First-principles data

1. C22H24O16Sm2 [P-1, no. 2]: r²SCAN+rVV10 effective mass of electrons 11.00 m0